Simulation summary

Within r2SCAN, the (1-20) surface of Be8Ge8BiP15 (space group P1) (remark: may be polar) is found to have an E_surf of 1.1 J/m². Within r2SCAN, BaGeO3 (space group P212121) is found to have an elongation of the crystal's equilibrium form of 1.02, a flatness of the minimum-surface-energy crystal shape of 1.56, a largest {hkl} Wulff area fraction of 40 %, a weighted surface energy of the Wulff shape of 0.61 J/m², a formation energy of a 5 nm nanoparticle of -2.398 eV atom⁻¹ and a Wulff crystal sphericity of 0.87. Ru₂TaZr (space group Fm3̄m) was studied in r2SCAN, where its atomic volume equals 16 Å3/atom. Within the study of a defect (r2SCAN+rVV10, against HSE06's band edges, with one trapped carrier's self-interaction removed), a N dopant on an O site in SnZrO₃ (space group P2₁/c) is found to have a defect formation enthalpy at mid-gap E_F under the growth conditions most favourable to the defect of 1.95 eV. AlZn₂AgO₄ (space group Pmn2₁) was studied in derived from HSE06, and from the study of doping limits (r2SCAN, against HSE06's band edges), where its width of the Fermi-level window between the doping limits equals 1.00 eV. Within r2SCAN, TcTaSn₁₅Zr₇O₄₈ (space group P1) is found to have a shear elastic modulus of 96 GPa and a Young modulus of 247 GPa. Within r2SCAN, Sn₄InTe₂ (space group R3̄m) is found to have a shear elastic modulus of 17 GPa and a Young modulus of 42 GPa. Within r2SCAN+rVV10, a Nb₃S₄(011) slab (space group P1̄) is found to have an E_surf of 0.7 J/m². Within r2SCAN, IrBa₄O₇ (space group C2) is found to have an enthalpy of formation of -2.3 eV atom⁻¹. Within r2SCAN+rVV10, ordered In₂Te₀.₅Se₂.₅ (space group Imma) is found to have an atomic volume of 28 Å3/atom. CaNdNiTaO6 (space group P-1) was studied in r2SCAN+U (remark: 4f moments left out), where its magnetic moment equals 0.0 μB/atom. Al₃₅P₃₆H₃ (space group P3m1) was studied in r2SCAN, where its atomic volume equals 20 Å3/atom.